Computed values

[revPBE] Nb3S4 (No. 176) (remark: doubtful): density of states within about 0.4 eV of the Fermi level = 0.384 states/eV per atom
[DFT-PBE] CuAg6Co5 (No. 156), (10-10)-plane biaxial strain: -3.6%, cell clamped out of plane: density of states within about 0.4 eV of the Fermi level = 0.727 states/eV per atom, spin polarisation near the Fermi level = -59.18 %, largest spin moment on one atom = 1.762 μB, mean in-plane stress, positive in tension = -12.58 GPa
[optB88-vdW] Zr2S3Se (No. 164), using the Mo2S3Se cell parameters: density of states within about 0.4 eV of the Fermi level = 0.551 states/eV per atom
[PW91] PdFeMn (No. 107): density of states within about 0.4 eV of the Fermi level = 1.059 states/eV per atom, largest spin moment on one atom = 3.088 μB
[DFT-r2SCAN] Ni8CoFe3 (No. 10): density of states within about 0.4 eV of the Fermi level = 0.525 states/eV per atom, spin polarisation near the Fermi level = -47.69 %, largest spin moment on one atom = 3.088 μB
[MS2] ZnSnCdO3 (No. 99): density of states within about 0.4 eV of the Fermi level = 0.112 states/eV per atom
[DFT-PBEsol] SnNbTe4 (No. 164), using the VSnTe4 cell parameters: density of states within about 0.4 eV of the Fermi level = 0.613 states/eV per atom
[DFT-PBE] NbTa5N6 (No. 146), at 6 GPa: density of states within about 0.4 eV of the Fermi level = 0.247 states/eV per atom
[DFT (LDA)] Rh3OsB8 (No. 38): density of states within about 0.4 eV of the Fermi level = 0.407 states/eV per atom
[DFT-r2SCAN] W4Ta2HfN7 (No. 12), using the HfTa2Nb4N7 cell parameters: density of states within about 0.4 eV of the Fermi level = 0.280 states/eV per atom
[DFT-PBEsol] Sn3PtP2 (No. 1): density of states within about 0.4 eV of the Fermi level = 0.181 states/eV per atom
[DFT-PBEsol] Ta6WC7 (C2/m): density of states within about 0.4 eV of the Fermi level = 0.340 states/eV per atom